Computed values

Compound; Space group; System; Theory; Remark; Formation enthalpy [eV atom⁻¹]
Mg4Zn2Se5Te; P3m1; -; PET-MAD-S 1.6 (machine-learned potential); -; -1.18
ordered AgAl0.5In0.5STe; #5; -; r²SCAN; -; -0.55
CoNi3Cu2; P3m1; -; N12; doubtful: it includes the strain energy of another functional's geometry; 0.01
CdHg2Zn2Se5; R3m; -; GGA-PBEsol; -; -0.42
ordered Nb0.75Ta0.25Ti; #123; -; WC; doubtful: it includes the strain energy of another functional's geometry; 0.09
Ca8Te3SeH8; #12; -; GGA-PBEsol; -; -1.05
HfZrSiP; #187; -; GGA-PBEsol; -; -1.02
ZrVS3Se; #6; -; BEEF-vdW; doubtful: it includes the strain energy of another functional's geometry; -1.11
Hg3ZrSe2Br6; #14; -; r²SCAN; -; -1.03
Ba2Y2Sn2O; #139; -; MACE-MPA-0 (machine-learned potential); -; -1.44
Ta2Nb2SiC2; #160; ordered, space group R3m, 21% unlike pairs; r²SCAN; -; -0.51
CSn4; #141; -; PET-OMAD-S (machine-learned potential); -; 0.58